{"compound": "hydroxylated α-cristobalite SiO2(101) (single silanols, 4.9 OH/nm²)", "system": "band of the Hf-O stretch of OH bonded to Hf (mixed with the motion of the slab's own bonds; the highest in wavenumber of 3 such; one mode per cell) at the reacting site before the step Hf-O-H* + GaMe3 → Hf-O-GaMe2* + CH4 (earlier: HfCl4 binds at O-H and loses Cl as HCl, then H2O replaces the grafted group's Cl with OH, releasing HCl (three times)), 1.6 nm² supercell", "method": "DFT-PBEsol", "remark": "such values missed their lab check in r2SCAN+rVV10; less sure, as it couples to atoms that were held", "harmonic frequency [cm⁻¹]": 698}
{"compound": "bare MgO(100) surface", "system": "band of the rock of CH3 bonded to Mg and Si (mixed with the rock of CH3 bonded to Si; the higher in wavenumber of 2 such; one mode per cell) at the reacting site after the step SiMe3(NMe2) → SiMe3* + NMe2*, 1.4 nm² supercell", "method": "r2SCAN+rVV10", "remark": "such values missed their lab check in r2SCAN+rVV10; the product may have lower forms", "harmonic frequency [cm⁻¹]": 860, "harmonic band position after H → D exchange [cm⁻¹]": 750}
{"compound": "quartz-type germanium dioxide", "system": "P dopant on a Ge site paired with a N dopant on an O site (PGe–NO), charge 0, C1 symmetry, local vibrational mode: the highest of 7, shared by the defect's P and N", "method": "RPBE at r2SCAN's lattice", "remark": "its lab check passed, but had no case like this", "harmonic vibrational frequency [cm⁻¹]": 1201}
{"compound": "surface-hydroxylated α-Al2O3(1-102) with both non-bridging (4.1 nm⁻²) and bridging (4.1 nm⁻²) OH", "system": "band of the O-H stretch of hydrogen-bonded OH bonded to three Al (the lower in wavenumber of 2 such; one mode per cell) at the reacting site after the step O-H* + HfCl4 → O-HfCl3* + HCl, 1.2 nm² supercell", "method": "rev-vdW-DF2", "remark": "such values missed their lab check in r2SCAN+rVV10; the product may have lower forms", "harmonic frequency [cm⁻¹]": 2518}
{"compound": "Mo(110) with no preadsorbed species", "system": "band of the Si-H stretch of SiH bonded to three Mo (one mode per cell) at the reacting site before the step Cl* + SiH3* → SiH3Cl (earlier: SiH3Cl dissociates at its bond to Cl), 1.1 nm² supercell", "method": "r2SCAN+rVV10", "remark": "such values missed their lab check in r2SCAN+rVV10", "harmonic frequency [cm⁻¹]": 2196, "ν_anh (Morse estimate) [cm⁻¹]": 2115, "harmonic band position after H → D exchange [cm⁻¹]": 1581}
{"compound": "cubic yttrium oxide", "space_group": "Ia-3", "system": "O vacancy paired with a Si dopant on an Y site (VO–SiY), charge +1, C1 symmetry, local vibrational mode: the highest of 3", "method": "DFT-r2SCAN", "remark": "its lab check passed, but had no case like this", "harmonic vibrational frequency [cm⁻¹]": 689, "harmonic frequency with the defect's ²⁸Si replaced by ³⁰Si [cm⁻¹]": 682}
{"compound": "a-InGaZnO4 with 6.9 surface OH sites per nm²", "system": "gain peak (mostly the Si-H stretch of SiH2 bonded to two O; the higher in wavenumber of 2 such) in the infrared difference spectrum (after less before, reacting groups only, field normal to the surface, 20 cm-1 line width) of the step O-H* + O-SiH2(NHtBu)* → (O)2SiH2* + tBuNH2 (earlier: SiH2(NHtBu)2 binds at O-H and loses NHtBu as tBuNH2), 1.2 nm² supercell", "method": "r2SCAN+rVV10", "remark": "such values missed their lab check in r2SCAN+rVV10; one small patch, and a learned potential made the glass; the product may have lower forms", "harmonic frequency [cm⁻¹]": 2213}
{"compound": "wurtzite gallium nitride", "system": "F at an interstitial site paired with a Ca dopant on a Ga site (F_i–Ca_Ga), charge -2, Cs symmetry, local vibrational mode: the 2nd highest of 8 found about its light atoms, mostly of atoms other than the defect's F", "method": "HSE06 at r2SCAN's lattice", "remark": "further local modes may be missing", "harmonic vibrational frequency [cm⁻¹]": 795}
{"compound": "Ru(0001) with no preadsorbed species", "system": "band of the Mo-O stretch of O bonded to Mo (one mode per cell) at the reacting site after the step MoO2Cl* → MoO2* + Cl* (earlier: MoO2Cl2 dissociates at its bond to Cl), 1.0 nm² supercell", "method": "r2SCAN+rVV10", "remark": "such values missed their lab check in r2SCAN+rVV10; the product may have lower forms", "harmonic frequency [cm⁻¹]": 963}
{"compound": "hydroxylated (001)-oriented monoclinic ZrO2 surface with 7.5 × 10¹⁴ bridging OH/cm²", "system": "band of the rock of CH3 bonded to Si (mixed with the antisymmetric Si-C stretch of CH3 bonded to Si; the 2nd highest in wavenumber of 3 such; 2 modes per cell) at the reacting site after the step O-H* + SiMe3(NMe2) → O-SiMe3* + HNMe2, 1.1 nm² supercell", "method": "r2SCAN+rVV10", "remark": "such values missed their lab check in r2SCAN+rVV10; the product may have lower forms", "intensity-weighted mean harmonic frequency [cm⁻¹]": 763, "harmonic band position after H → D exchange [cm⁻¹]": 621}
{"compound": "fully passivated Si(100)-2×1 with one OH on each dimer atom along one side of the row and one H on each along the other", "system": "band of the O-H stretch of OH bonded to Si (one mode per cell) at the reacting site before the step O-H* + O-MoO2Cl* → (O)2MoO2* + HCl (earlier: MoO2Cl2 binds at O-H and loses Cl as HCl), 1.2 nm² supercell", "method": "DFT-PBEsol", "remark": "another conformer than in r2SCAN+rVV10", "harmonic frequency [cm⁻¹]": 3690}
{"compound": "zinc-blende cadmium telluride", "space_group": "F-43m", "system": "P dopant on a Te site paired with an In dopant on a Cd site (PTe–InCd), charge 0, C3v symmetry, local vibrational mode: the 2nd highest of 2, 2-fold degenerate", "method": "RPBE at r2SCAN's lattice", "harmonic vibrational frequency (64-site supercell, single k-point) [cm⁻¹]": 290}
{"compound": "a-HfO2 with 6.7 surface OH sites per nm²", "system": "band of the bend of OH bonded to two Hf (the 4th highest in wavenumber of 4 such; one mode per cell) at the reacting site after the step O-H* + MoO2Cl2 → O-MoO2Cl* + HCl, 1.2 nm² supercell", "method": "DFT-PBEsol", "remark": "such values missed their lab check in r2SCAN+rVV10; one small patch, and a learned potential made the glass; the product may have lower forms", "harmonic frequency [cm⁻¹]": 644}
{"compound": "wurtzite aluminum nitride", "system": "N antisite on the Al site (NAl), charge +3, Cs symmetry, local vibrational mode: the 2nd highest of 2", "method": "DFT-r2SCAN", "harmonic vibrational frequency [cm⁻¹]": 1006, "harmonic vibrational frequency with the defect's ¹⁴N replaced by ¹⁵N [cm⁻¹]": 983}
{"compound": "zircon (ZrSiO4)", "system": "H at an interstitial site paired with the O vacancy (H_i–V_O), charge +1, Cs symmetry, local vibrational mode: the highest of 2, mainly a stretch of Si-H", "method": "HSE06 at r2SCAN's lattice", "remark": "the H fills the vacancy; rough, as the stretch pulls hard on its neighbours", "harmonic vibrational frequency [cm⁻¹]": 2045}
{"compound": "β-Si3N4(0001) functionalized with NH2 at 6.0/nm² and NH at 6.0/nm²", "system": "band of the antisymmetric N-H stretch of weakly hydrogen-bonded NH2 bonded to Si (4 modes per cell) at the reacting site before the step N-H* + HfCl4 → N-HfCl3* + HCl, 1.5 nm² supercell", "method": "rev-vdW-DF2", "remark": "such values missed their lab check in r2SCAN+rVV10", "intensity-weighted mean harmonic frequency [cm⁻¹]": 3491}
{"compound": "sphalerite (zinc sulfide)", "system": "P dopant on a S site (PS), charge -1, Td symmetry, local vibrational mode: the highest of 2, 3-fold degenerate", "method": "PBEsol at r2SCAN's lattice", "harmonic vibrational frequency (64-site supercell, single k-point) [cm⁻¹]": 384}
{"compound": "hexagonal lanthanum oxide", "space_group": "P-3m1", "system": "F dopant on an O site paired with an Al dopant on a La site (FO–AlLa), charge +1, at a 6-fold site of O, Cs symmetry, local vibrational mode: the 3rd highest of 4, mostly of atoms other than the defect's Al and F", "method": "RPBE at r2SCAN's lattice", "remark": "its lab check passed, but had no case like this", "harmonic vibrational frequency (70-site supercell, single k-point) [cm⁻¹]": 641}
{"compound": "Cu(100) with no preadsorbed species", "system": "band of the antisymmetric deformation of CH3 bonded to Si (mixed with the antisymmetric deformation of CH3 bonded to N; umbrella of CH3 bonded to N; 7 modes per cell) at the reacting site after the step SiMe3(NMe2) → SiMe3* + NMe2*, 1.0 nm² supercell", "method": "rev-vdW-DF2", "remark": "such values missed their lab check in r2SCAN+rVV10; the product may have lower forms", "intensity-weighted mean harmonic frequency [cm⁻¹]": 1387}
{"compound": "HfZrO4", "space_group": "Pc", "system": "C on O's site next to Sc on Hf's site, polar orthorhombic phase, Hf and Zr in alternate (001) planes, charge +2, at a 3-fold site of O, C1 symmetry, local vibrational mode: the highest of 2, mainly a stretch of O-C", "method": "HSE06 at r2SCAN's lattice", "remark": "its lab check passed, but had no case like this", "harmonic vibrational frequency [cm⁻¹]": 1180}
{"compound": "Ir(111) with no preadsorbed species", "system": "band of the umbrella of CH3 bonded to N (mixed with the antisymmetric deformation of CH3 bonded to Si; 2 modes per cell) at the reacting site before the step SiMe3* → SiMe2* + Me* (earlier: SiMe3(NMe2) dissociates at its bond to NMe2), 1.0 nm² supercell", "method": "r2SCAN+rVV10", "remark": "such values missed their lab check in r2SCAN+rVV10", "intensity-weighted mean harmonic frequency [cm⁻¹]": 1437, "harmonic band position after H → D exchange [cm⁻¹]": 1107}
{"compound": "3C-silicon carbide", "system": "B dopant on a Si site paired with an Al dopant on a Si site (BSi–AlSi), 3C polytype, charge -1, Cs symmetry, local vibrational mode: the highest of 2, mainly a stretch of C-B, in a phonon gap", "method": "HSE06 at r2SCAN's lattice", "remark": "its lab check passed, but had no case like this", "harmonic vibrational frequency [cm⁻¹]": 720}
{"compound": "zinc-blende gallium arsenide", "system": "Si dopant on an As site paired with an O dopant on an As site (SiAs–OAs), charge 0, Cs symmetry, local vibrational mode: the 2nd highest of 6", "method": "HSE06 at r2SCAN's lattice", "harmonic vibrational frequency (64-site supercell, single k-point) [cm⁻¹]": 400}
{"compound": "molybdenite (molybdenum disulfide)", "space_group": "P63/mmc", "system": "W dopant on a Mo site paired with a N dopant on a S site (WMo–NS), 2H polytype, at the measured lattice, charge 0, Cs symmetry, local vibrational mode: the 3rd highest of 3", "method": "DFT-PBEsol", "harmonic vibrational frequency [cm⁻¹]": 548}
{"compound": "Si0.5Ge0.5(001) slab with 2×1 reconstruction and H passivation of the remaining surface sites", "system": "band of the umbrella of GeH3 bonded to Si (2 modes per cell) at the reacting site after the step Ge2H6(g) → GeH3* + GeH3* (at the two atoms of one dimer (bare Si and bare Si)), 2.5 nm² supercell", "method": "DFT-PBEsol", "remark": "the product may have lower forms", "intensity-weighted mean harmonic frequency [cm⁻¹]": 734}